Computed values

LuAlGeO5 [Pbam], element: Al by r2SCAN -> main component V_zz of the aluminum EFG tensor 2.01 10²¹ V/m², aluminum quadrupole asymmetry parameter 0.05, ²⁷Al quadrupolar coupling constant 7.11 MHz, highest nuclear quadrupole resonance frequency of ²⁷Al 2.13 MHz
Al₂Lu₃ [P4/mbm, tetragonal], element: Al by r2SCAN+rVV10 -> main component V_zz of the aluminum EFG tensor 2.32 10²¹ V/m², aluminum quadrupole asymmetry parameter 0.30, ²⁷Al quadrupolar coupling constant 8.23 MHz, highest nuclear quadrupole resonance frequency of ²⁷Al 2.43 MHz
Lu3Al [P-62m], element: Al by PBE -> main component V_zz of the aluminum EFG tensor 2.81 10²¹ V/m², aluminum quadrupole asymmetry parameter 0.00, ²⁷Al quadrupolar coupling constant 9.97 MHz, highest nuclear quadrupole resonance frequency of ²⁷Al 2.99 MHz
AlBaSi [P6̄m2, hexagonal] by r2SCAN+rVV10 -> main component V_zz of the aluminum EFG tensor 0.51 10²¹ V/m², aluminum quadrupole asymmetry parameter 0.00, highest nuclear quadrupole resonance frequency of ²⁷Al 0.54 MHz, ²⁷Al quadrupolar coupling constant 1.79 MHz